oxygen vacancy near the a-Al2O3/a-SiO2 interface, site in the amorphous SiO2 film, 3.0 Å off interface 2, CN = 2 (Si) by TASK (remark: one site in one model; a metastable level in HSE06; the same calculation in HSE06 missed its lab check) -> (+1/0) charge transition level above the a-Al2O3 VBM 1.12 eV